Calculated properties

Calculations on Ta substituting for Nb (next to 12 Co, 1 Nb and 3 Pt) in Nb3Co8Pt (space group P3m1) (1 in 9) with SOGGA11 (remark: not the ground state) yield a near-Fermi-level density of states (DOS, window half-width ≈ 0.4 eV) of 1.353 states/eV per atom, a spin polarisation in the vicinity of the Fermi level of -4.08 %, a net spin magnetisation per cell of 3.345 μB and a maximum site-projected spin moment of 0.412 μB.
With r2SCAN+D3(BJ)-ATM+SOC, we obtain for the point defect La_{Sr} in CuIn3Sr (space group I4mm, No. 107) (1/5 substitution) a near-Fermi-level density of states (DOS, window half-width ≈ 0.4 eV) of 0.371 states/eV per atom.